DFT results

Pd2GeO6, neutral missing oxygen atom (v_O) (next to 2 Ge and 1 Pd) in a sheet, 27-atom host supercell, chemical potentials taken from the elemental phases
functional: HSE06
E_form: 1.96 eV

trigonal W3NbSe6Te2 (space group P3m1, #156), neutral tungsten antisite on the tellurium site (W_Te) (site 2 of 2), 36-atom host supercell, chemical potentials taken from the elemental phases
functional: r²SCAN+rVV10
E_form: 4.20 eV

monoclinic Pb2CaSrTe4 (space group P2/m, #10), neutral native lead interstitial (Pb_i), 32-atom host supercell, chemical potentials taken from the elemental phases
functional: r²SCAN
E_form: 2.42 eV

rhombohedral RhTi3Hf2 (space group R-3m, #166), neutral missing titanium atom (v_Ti), 24-atom host supercell, chemical potentials taken from the elemental phases
functional: optPBE-vdW
remark: doubtful: it includes the strain energy of another functional's geometry
E_form: 1.96 eV

Hf6PtBi (space group Pm-3), neutral Bi vacancy, 32-atom cell, from the pure elements
functional: revTPSS
remark: doubtful: it includes the strain energy of another functional's geometry
E_form: 3.94 eV

monoclinic Al7Cu5Zr (space group C2, #5), neutral zirconium antisite on the aluminum site (Zr_Al) (next to 9 Al, 4 Cu and 1 Zr), 26-atom host supercell, chemical potentials taken from the elemental phases
functional: MACE-MPA-0 (machine-learned potential)
E_form: 0.34 eV

hexagonal ZrLa3Sb5 (space group P63/mcm, #193), neutral missing lanthanum atom (v_La), 36-atom host supercell, chemical potentials taken from the elemental phases
functional: HSE06
remark: doubtful: it includes the strain energy of another functional's geometry
E_form: 4.68 eV

tetragonal AlAg2Pd2 (space group I4/mmm, #139), neutral missing silver atom (v_Ag), 25-atom host supercell, chemical potentials taken from the elemental phases
functional: PET-OMat-S (machine-learned potential)
E_form: 0.92 eV

Nb5Ge3 (space group P63/mcm), neutral Nb vacancy (8-fold site), 32-atom cell, Ge-rich
functional: LDA
remark: doubtful: it includes the strain energy of another functional's geometry
E_form: 1.07 eV

orthorhombic BaP2O4H4 (space group Ccce, #68), neutral native hydrogen interstitial (H_i), 44-atom host supercell, chemical potentials taken from the elemental phases
functional: r²SCAN+D3(BJ)
E_form: 2.68 eV

tetragonal PbYb (space group P4/mmm, #123), neutral missing lead atom (v_Pb), Pb-rich environment, 32 atoms per supercell
functional: r²SCAN
E_form: 1.51 eV

tetragonal Pd5YCaSi2 (space group P4/mmm, #123), neutral native palladium interstitial (Pd_i), 36-atom host supercell, chemical potentials taken from the elemental phases
functional: MS1
remark: doubtful: it includes the strain energy of another functional's geometry
E_form: 1.81 eV

orthorhombic CuScB (space group Cmcm, #63), neutral missing copper atom (v_Cu), 30-atom host supercell, chemical potentials taken from the elemental phases
functional: PET-OMAD-S (machine-learned potential)
E_form: 1.15 eV

trigonal Ga2InPAs2 (space group P3m1, #156), neutral missing arsenic atom (v_As) (next to 4 In), 36-atom host supercell, chemical potentials taken from the elemental phases
functional: r²SCAN
E_form: 2.04 eV

triclinic Sc6Si2Te3Se (space group P-1, #2), neutral selenium antisite on the tellurium site (Se_Te) (site 1 of 2), 36-atom host supercell, chemical potentials taken from the elemental phases
functional: WC
remark: doubtful: it includes the strain energy of another functional's geometry
E_form: -0.85 eV

monoclinic Zn3HgMgTe5 (space group Cm, #8), neutral magnesium antisite on the zinc site (Mg_Zn) (site 2 of 3), 30-atom host supercell, chemical potentials taken from the elemental phases
functional: vdW-DF-cx
remark: doubtful: it includes the strain energy of another functional's geometry
E_form: -1.11 eV